With B3LYP-D4/C-PCM, we obtain for the second intermediate in the aqueous cleavage of the Si-N bond of Si(NH2)3-NHSiH3 (a cluster model of silicon nitride) by water (helped by acetic acid) (3 further explicit waters, etchant at 1 mol/L, associative path; at this point: adduct) a Si–N(leaving group) distance of 1.764 angstrom, a new Si–O bond length of 1.762 angstrom and a bond angle between the newly attached and departing groups of 91 degrees.
Calculations on the third intermediate in the aqueous cleavage of the Si-N bond of Si(NH2)3-N(SiH3)2 (a cluster model of silicon nitride) by H2SO4 (3 further explicit waters, etchant at 1 mol/L, its parts already together, associative path; at this point: adduct) with B3LYP-D4/C-PCM yield a Si–N(leaving group) distance of 1.730 angstrom, a new Si–O bond length of 1.632 angstrom and a bond angle between the newly attached and departing groups of 118 degrees.
Calculations on the product complex of the gas-phase reaction Ru(cyclo[CHCHCHCHN])(EtCp) + SiH(NH2)3 → RuH(EtCp) + Si(NH2)3(cyclo[NCHCHCHCH]) (singlet; second reactant: a molecular model of a hydride on nitride; surface modeled: silicon nitride) with ωB97X-D3(BJ) yield a r_Si–N (bond formed during the reaction) of 1.74 angstrom and a Si–N Mayer BO (bond made in the reaction) of 0.97.
With B3LYP-D4/C-PCM, we obtain for the third transition state in the aqueous cleavage of the Si-N bond of Si(NH2)2F-NHSiH3 (a cluster model of silicon nitride) by two HF (3 further explicit waters, etchant at 1 mol/L, its parts already together, associative path; at this point: Si-F forms) a Si–N(leaving group) distance of 1.710 angstrom, an absolute value of the imaginary frequency of 93 cm-1, a forming Si–F bond distance of 2.716 angstrom and a ∠(incoming group···central atom–leaving group) of 178 degrees.
Calculations on the initial intermediate in the scission of the Si-N bond of Si(OH)F2-NHSiH3, a molecular model of silicon nitride, by H3PO4(aq) (3 further explicit waters, etchant at 1 mol/L, associative path; at this point: adduct) with B3LYP-D4/C-PCM yield a Si–N(leaving group) distance of 1.713 angstrom.
With B3LYP-D4/C-PCM, we obtain for the fourth transition state in the aqueous cleavage of the Si-N bond of Si(NH2)2F-NHSiH3 (a cluster model of silicon nitride) by HF (3 further explicit waters, etchant at 1 mol/L, associative path; at this point: H transfer) a Si–N(leaving group) distance of 1.913 angstrom and an absolute value of the imaginary frequency of 736 cm-1.
Calculations on the third transition state in the aqueous cleavage of the Si-N bond of SiCl(OH)2-NHSiH3 (a cluster model of nitride with leftover Cl) by H3PO4 (3 further explicit waters, etchant at 1 mol/L, associative path; at this point: Si-N breaks) with B3LYP-D4/C-PCM yield a Si–N(leaving group) distance of 2.738 angstrom and an absolute value of the imaginary frequency of 84 cm-1.
With B3LYP-D4/C-PCM, we obtain for the third transition state in the aqueous cleavage of the Si-N bond of Si(NH2)3-NHCH3 (a cluster model of SiCN) by HF with H3O⁺ (3 further explicit waters, etchant at 1 mol/L, its parts already together, associative path; at this point: 2 H transfers) a Si–N(leaving group) distance of 1.949 angstrom and an absolute value of the imaginary frequency of 953 cm-1.
Calculations on the intermediate species in Si–N bond rupture through attack of OH⁻ on Si(NH2)3-NHBH2 (a molecular model of SiBN) in aqueous medium (3 further explicit waters, etchant at 1 mol/L, associative path; at this point: adduct) with B3LYP-D4/C-PCM yield a Si–N(leaving group) distance of 1.898 angstrom, a new Si–O bond length of 1.828 angstrom and a bond angle between the newly attached and departing groups of 175 degrees.
Calculations on the fourth transition state in the aqueous cleavage of the Si-N bond of Si(NH2)F2-NH2 (a cluster model of silicon nitride) by H3PO4 (3 further explicit waters, etchant at 1 mol/L, associative path; at this point: Si-O forms) with B3LYP-D4/C-PCM yield a Si–N(leaving group) distance of 1.891 angstrom, an absolute value of the imaginary frequency of 92 cm-1, a forming Si–O bond distance of 2.866 angstrom and a ∠(incoming group···central atom–leaving group) of 91 degrees.
Calculations on gaseous Si(NH2)3⁺ (singlet, cation of: triamidosilicon) with ωB97X-D3(BJ) yield a Si–N interatomic distance (central atom to ligand) of 1.646 angstrom and a N–Si–N angle of 120 degrees.
Calculations on the intermediate in the aqueous cleavage of the Si-N bond of Si(OH)3-N(SiH3)2 (a cluster model of silicon nitride) by NH3 (3 further explicit waters, etchant at 1 mol/L, associative path; at this point: adduct) with B3LYP-D4/C-PCM yield a Si–N(leaving group) distance of 2.136 angstrom.